Calculated properties

AgO in I41/a, no. 88, (001) slab, 6.9 Å film
functional: LAK
remark: doubtful: it includes the strain energy of another functional's geometry
E_surf: 0.7 J/m^2

InGaTe2 in R-3m, no. 166, (11-20) slab, 6.3 Å film
functional: PET-MAD-S 1.6 (machine-learned potential)
E_surf: 0.3 J/m^2

MnPdTe2 in P-3m1, no. 164, (10-10) slab, 10.7 Å film
functional: CHGNet 0.3.0 (machine-learned potential)
E_surf: 0.1 J/m^2

TaWO4 in Cmmm, (010) surface, 3.6 Å film
functional: PBE
E_surf: 1.3 J/m^2

rhombohedral Bi in R-3m, no. 166, (11-20) slab, 13.7 Å film
functional: PW91
remark: doubtful: it includes the strain energy of another functional's geometry
E_surf: 0.4 J/m^2
experiment: Bi (phase not stated): mean surface energy 0.501 J/m² (509 to 518 K)

WMo in Imma, (001) surface, 17.8 Å film
functional: LDA (VWN)
remark: doubtful: it includes the strain energy of another functional's geometry
E_surf: 3.4 J/m^2

Sr2N in R-3m, no. 166, (11-20) slab, 5.7 Å film
functional: PET-OMat-S (machine-learned potential)
E_surf: 0.5 J/m^2

MgZn5O6 in C2, (100) surface, 14.5 Å film
functional: rigid-ion Morse (force field)
E_surf: 1.3 J/m^2

δ′-Ti2N in I41/amd, no. 141, (001) slab, 4.4 Å film
functional: PET-MAD-S 1.6 (machine-learned potential)
E_surf: 1.9 J/m^2

Cu, (001) slab, 10.7 Å film
functional: PBE
remark: doubtful: it includes the strain energy of another functional's geometry
E_surf: 1.7 J/m^2
experiment: Cu (Fm-3m): mean surface energy 1.67 J/m² (near melting point)

Zn3SSeTe in Cm, no. 8, (010) slab, 6.1 Å film
functional: PBE
E_surf: 0.3 J/m^2

wurtzite InN in P63mc, (11-20) surface, 5.4 Å film
functional: PW91
remark: doubtful: it includes the strain energy of another functional's geometry
E_surf: 1.3 J/m^2

Ta2O5 in Pmmn, no. 59, (010) slab, 19.5 Å film
functional: SevenNet-l3i5 (machine-learned potential)
E_surf: 0.7 J/m^2

BiCuSeO in P4/nmm, (100) surface, 7.9 Å film
functional: PBE+U
remark: doubtful: it includes the strain energy of another functional's geometry
E_surf: 0.4 J/m^2

W2Mo in C2/m, no. 12, (100) slab, 4.8 Å film
functional: PBE
E_surf: 3.8 J/m^2

AuCuFe2Bi2 in P-4m2, no. 115, (001) slab, 15.2 Å film
functional: PBEsol
remark: doubtful: it includes the strain energy of another functional's geometry
E_surf: 0.7 J/m^2